First-principles data

* Ru(dmbd)(CO)₃(ads) → Ru(CH₃C(CH₂)C(CH₂)CH₂)(CO)₃(ads) + H(ads) on Ru(101̄5) bearing 5.9 NH per square nanometre, 1.69 nm² cell, dmbd: 2,3-dimethylbutadiene: rev-vdW-DF2 (remark: this method missed its lab check on clean surfaces' barriers; the barrier may be far too high, as the path may not begin at the reactant's lowest pose; the layer rearranges into a higher form than its reference, and a lower one may exist; the search may have missed a lower arrangement of the layer; the clean surface was searched harder than the layer; further bonds break past the saddle) difference in gas-referenced transition-state energy between the covered and clean surfaces (covered − clean) 1.76 eV